Simulation summary

Within r2SCAN, Zn2Mg6Ca in P4/mmm, #123 is found to have a permittivity at 633 nm (ε1) of -23 and a permittivity at 633 nm (ε2) of 16.
Within r²SCAN+rVV10, PuCeAs2 in P4/mmm, #123 is found to have an interband ε2 (0.5 eV) of 11, an interband ε2 (0.75 eV) of 11, an interband ε2 (1 eV) of 11, an interband ε2 (1.25 eV) of 9.3, an interband ε2 (1.5 eV) of 10 and an interband ε2 (2 eV) of 10.
Within r2SCAN, spinel nickel cobalt sulfide is found to have an interband ε2 (3 eV) of 11 and an interband ε2 (5 eV) of 3.9.
Within r2SCAN, Ni6Mg6Ca in Immm, #71 is found to have a states at the Fermi level of 0.57 per eV per atom.
C4H12N2S2Zn in C2/c was studied in r²SCAN+rVV10, where its shear modulus equals 4.6 GPa, its Young's modulus equals 12.1 GPa, its Poisson ratio equals 0.33, its density equals 1.77 g/cm³, its hydrostatic bulk modulus equals 11.3 GPa and its universal anisotropy index equals 1.2.
Sn3NiBa2 in Fmmm, #69 was studied in r2SCAN, where its interband ε2 (0.5 eV) equals 31, its interband ε2 (0.75 eV) equals 28, its interband ε2 (1 eV) equals 20, its interband ε2 (1.25 eV) equals 14, its interband ε2 (1.5 eV) equals 11 and its interband ε2 (2 eV) equals 11.
Within r2SCAN, Au4Y3Ca in R-3m, #166 is found to have a resistivity times mean free path along worst axis of 14.8 ×10⁻¹⁶ Ω m².
PaAgNa2Cl8 in P2/m, #10 was studied in r²SCAN+rVV10 shifted to the HSE06 gap, where its calculated onset above band gap equals 0.33 eV, its onset of direct absorption at 10 per μm equals 3.57 eV, its direct absorption at 589 nm equals 0.025 per μm and its efficiency of an ideal solar cell 0.5 μm thick by direct absorption equals 11.1 %.
Within r2SCAN, Rh4MgCa2Ge3 in P-4m2, #115 is found to have a states at the Fermi level of 0.37 per eV per atom.
C12H13N3O5 in P-1, #2 was studied in r²SCAN+rVV10, where its calculated least direct gap equals 3.37 eV.
Cu2CaAs2 in I4/mmm, #139 was studied in r2SCAN, where its interband ε2 (3 eV) equals 12 and its interband ε2 (5 eV) equals 7.9.
PtIrCaGe2 in I-4m2, #119 was studied in r2SCAN, where its absorption of a small sphere in water (400 to 700 nm) equals 19 μm²/μm³ and its absorption of a small sphere in water (700 to 1350 nm) equals 5.4 μm²/μm³.
Within r²SCAN+U shifted to the HSE06 gap, Cr2CaO6 in C2/m, #12 is found to have an onset of direct absorption at 1 per μm of 2.80 eV, a calculated onset above band gap of 0.24 eV, an onset of direct absorption at 10 per μm of 2.98 eV, a direct absorption at 589 nm of 0.00 per μm and an efficiency of an ideal solar cell 0.5 μm thick by direct absorption of 6.0 %.
Within r2SCAN, PdRhV in I4mm, #107 is found to have a log moment slope with log volume of 3.56 and a hydrostatic bulk modulus of 199 GPa.
Within HSE06, ScPtF6 in P-1, #2 is found to have a calculated least direct gap of 3.22 eV.
PtLa2Si2 in C2/m, #12 was studied in r2SCAN, where its electrons per atom (filled shells, La 5d) equals 2.1, its band centre from the Fermi level (filled shells, La 5d) equals -2.42 eV, its electrons per atom (filled shells, La 4f) equals 0.2, its band centre from the Fermi level (filled shells, La 4f) equals -1.87 eV, its electrons per atom (filled shells, Pt 5d) equals 8.9 and its band centre from the Fermi level (filled shells, Pt 5d) equals -3.79 eV.